{"formula": "w-BN", "sg": "P63mc", "case": "(11-20) surface, 6.4 Å film", "experimental value": "bulk BN (hexagonal (α-BN), P63/mmc): band gap = 6.0 eV (approximate)", "xc": "HSE06@PBE", "theoretical energy band gap [eV]": 5.06}
{"formula": "Sc3InN4", "sg": "P21/m", "xc": "SCAN", "theoretical energy band gap [eV]": 1.24}
{"formula": "ScGe2SbTe5", "sg": "P3m1", "case": "indium atom occupying a germanium lattice site (InGe) (site 2 of 2), 1 of 8 replaced", "xc": "rev-vdW-DF2", "theoretical largest energy gap near the Fermi level [eV]": 0.220, "theoretical gap between the highest occupied and lowest unoccupied levels [eV]": 0.000}
{"formula": "TaMoN", "sg": "P4/nmm", "xc": "DFT (PBEsol)", "D(E) averaged from about 0.4 eV below to about 0.4 eV above E_F [states/eV per atom]": 0.285}